When PdMg3Ca2 (R-3m, #166) is calculated with SevenNet-l3i5 (machine-learned potential), the enthalpy of formation is -0.29 eV per atom.
When V2TaS6 (R-3, #148) is calculated with r²SCAN+rVV10, the magnetic moment is 0.33 μB/atom.
We ran GGA-PBEsol on LuScInF7 (Amm2) and found that its average high-frequency dielectric constant is 2.855 and its orientationally averaged refractive index in the long-wavelength limit is 1.690.
We ran r2SCAN meta-GGA on TiHfSi (P4/nmm, #129) (remark: without LO-TO splitting) and found that its highest Γ-point phonon frequency is 364 1/cm.